Simulation summary

Crystal & Case & Method & Remark & Result \\
\hline
Ge(111), with one H on each top Ge atom & etch step (*Ge)3Ge(NH2) + HF(g) → (*Ge)2GeF(NH2) + *GeH (HF breaking the Ge-Ge back bond), 1.25 nm² cell & RPBE//r²SCAN+rVV10 & r2SCAN+rVV10 missed its lab check on barriers; a higher saddle may lie on the way; a lower path may exist & E_a from the adsorbed state 2.43 eV; transition-state energy relative to the separated reactants 2.07 eV; reverse activation energy 1.20 eV \\
(101) face of α-cristobalite (SiO₂) bearing 4.9 single silanols (≡Si–OH) per square nanometre & reaction Ge-O-H* + SiCl4 → Ge-O-SiCl3* + HCl (next cycle's ligand exchange; following O-H* + GeCl4 → O-GeCl3* + HCl and then O-GeCl3* + H2O → O-GeCl2(OH)* + HCl and then O-GeCl2(OH)* + H2O → O-GeCl(OH)2* + HCl and then O-GeCl(OH)2* + H2O → O-Ge(OH)3* + HCl; the grafted Ge is bonded to one O of the surface), calculated in a cell of 1.63 square nanometers & r²SCAN+rVV10 & this method missed its lab check on barriers; a lower path may exist & activation energy E_a measured from the adsorbed state 0.82 eV; transition-state energy relative to the separated reactants 0.35 eV; E_a,rev (from adsorbed products) 1.08 eV; overall energy barrier including desorption (largest rise from any state to a subsequent one) 0.82 eV \\
β-Si3N4(10-10) with 4.5 NH2 and 4.5 NH per nm² & etch step (*N)2SiF2 + H2O(g) → (*N)SiF2(OH) + *NH (H2O breaking the Si-N back bond; once the site has reacted with 1 HF), 1.32 nm² cell & rev-vdW-DF2//r²SCAN+rVV10 & r2SCAN+rVV10 missed its lab check on barriers; a lower path may exist & E_a (from the adsorbed state) 1.85 eV; transition-state energy relative to the separated reactants 1.18 eV; reverse activation energy 1.47 eV \\
bare monoclinic HfO2(-111) & reaction H2 → H* + H* (dissociative adsorption), 1.31 nm² cell & r²SCAN+rVV10 & this method missed its lab check on barriers & activation energy E_a measured from the adsorbed state 0.70 eV; transition-state energy relative to the separated reactants 0.49 eV; reverse activation energy 0.31 eV; largest energy rise from any state to any later state along the reaction coordinate 0.70 eV \\